First-principles data

Crystal, Space group, System, Method, Remark, Result
A15 PtTa3, -, -, SG4, -, average DOS within approximately ±0.4 eV of the Fermi level 0.994 states/eV per atom; ω_max(Γ) of the simulation cell 237.7 cm⁻¹
ZrHfCoFeMn2Si4, No. 3, -, PBEsol, -, average DOS within approximately ±0.4 eV of the Fermi level 0.744 states/eV per atom; electron spin polarization in an energy window around EF -36.53 %; G_VRH 84.69 GPa; VRH-averaged elastic modulus E 221.0 GPa; ω_max(Γ) of the simulation cell 512.1 cm⁻¹; largest single-site spin moment (m_max) 1.716 μB
SnZr3STe7, P3m1, -2.4% biaxial strain in the (0001) plane, HSE06, -, average DOS within approximately ±0.4 eV of the Fermi level 0.213 states/eV per atom
IrCoTa2Zr2Si4, No. 21, -, PBEsol+SOC, -, average DOS within approximately ±0.4 eV of the Fermi level 0.827 states/eV per atom; largest single-site spin moment (m_max) 0.671 μB; maximum magnitude of the site-projected orbital moment 0.064 μB
HfMoZrCN2, Cmcm, at 4 GPa, PBEsol, -, average DOS within approximately ±0.4 eV of the Fermi level 0.519 states/eV per atom
SnSb2As, No. 25, -, r²SCAN, -, average DOS within approximately ±0.4 eV of the Fermi level 0.419 states/eV per atom; ω_max(Γ) of the simulation cell 180.2 cm⁻¹
ordered In0.5Al2.5As2Bi, No. 156, -, LDA, -, average DOS within approximately ±0.4 eV of the Fermi level 0.161 states/eV per atom
Pr2CoCu3B4, C222, -, SCAN+rVV10, -, average DOS within approximately ±0.4 eV of the Fermi level 0.716 states/eV per atom; electron spin polarization in an energy window around EF 39.47 %; largest single-site spin moment (m_max) 1.957 μB
InPd5, No. 10, -, PBEsol, doubtful: it relaxed to a cell whose proportions differ from the given one's by over 8%, average DOS within approximately ±0.4 eV of the Fermi level 0.881 states/eV per atom
Al9TaTi2, No. 69, -, LDA, -, average DOS within approximately ±0.4 eV of the Fermi level 0.356 states/eV per atom
Lu3ScB8, P6/mmm, -1% biaxial strain in the (11-20) plane, HSE06, -, average DOS within approximately ±0.4 eV of the Fermi level 0.219 states/eV per atom; energy relative to the unstrained structure 3.372 meV atom⁻¹; avg. in-plane stress (+ = tension) -5.043 GPa
MnFe3B2, No. 42, -, HSE06, -, average DOS within approximately ±0.4 eV of the Fermi level 0.321 states/eV per atom; electron spin polarization in an energy window around EF -25.91 %; largest single-site spin moment (m_max) 3.302 μB
Ga4VTa3, No. 8, -, PBEsol, -, average DOS within approximately ±0.4 eV of the Fermi level 0.419 states/eV per atom; ω_max(Γ) of the simulation cell 297.6 cm⁻¹
Zr4Ta4HgAu3, I4mm, -, r2SCAN+D3(BJ)-ATM, -, average DOS within approximately ±0.4 eV of the Fermi level 0.791 states/eV per atom
Pt3Ta, No. 69, -, PBEsol, -, average DOS within approximately ±0.4 eV of the Fermi level 0.441 states/eV per atom; ω_max(Γ) of the simulation cell 184.6 cm⁻¹
Ti2AlC, R3m, -, r2SCAN+D3(BJ), -, average DOS within approximately ±0.4 eV of the Fermi level 0.389 states/eV per atom
NbCrVC3, No. 5, -, HSE06, -, average DOS within approximately ±0.4 eV of the Fermi level 0.203 states/eV per atom; electron spin polarization in an energy window around EF -21.78 %; largest single-site spin moment (m_max) 2.540 μB
NbW2B6, R-3m, -, optB88-vdW, -, average DOS within approximately ±0.4 eV of the Fermi level 0.372 states/eV per atom
Ru3RhSn8, P422, "+2% biaxial strain in the (100) plane, other dimensions held", r²SCAN, -, average DOS within approximately ±0.4 eV of the Fermi level 0.550 states/eV per atom; energy relative to the unstrained structure 13.98 meV atom⁻¹; avg. in-plane stress (+ = tension) 5.394 GPa
WRh3, P63/mmc, -, rSCAN, -, average DOS within approximately ±0.4 eV of the Fermi level 0.695 states/eV per atom
Mn5MgSSe5, No. 8, -, N12, not the ground state, average DOS within approximately ±0.4 eV of the Fermi level 0.715 states/eV per atom; electron spin polarization in an energy window around EF -18.55 %; largest single-site spin moment (m_max) 3.470 μB
Hf3Ti3Mo2WCu3, Imm2, -, r²SCAN, -, average DOS within approximately ±0.4 eV of the Fermi level 0.706 states/eV per atom; ω_max(Γ) of the simulation cell 249.4 cm⁻¹; excess enthalpy over a mechanical mixture of F-43m HfTiMoCu and F-43m HfTiWCu -1.124 meV atom⁻¹
ordered Sc3Ta0.5Nb0.5O, No. 225, -, HSE06, -, average DOS within approximately ±0.4 eV of the Fermi level 0.870 states/eV per atom; ω_max(Γ) of the simulation cell 395.5 cm⁻¹; excess enthalpy over a mechanical mixture of Pm-3m Sc3NbO and Pm-3m Sc3TaO -0.649 meV atom⁻¹
CaLaIrRuSn2, Pmm2, -, r²SCAN, -, average DOS within approximately ±0.4 eV of the Fermi level 0.543 states/eV per atom; ω_max(Γ) of the simulation cell 207.4 cm⁻¹; excess enthalpy over a mechanical mixture of P4mm CaLaRu2Sn2 and P4mm CaLaIr2Sn2 -11.87 meV atom⁻¹